DFT results

According to HSE06, BiGa<sub>2</sub>Cs<sub>2</sub>AsO (Cm, monoclinic) has a calculated band gap of 0.91 eV.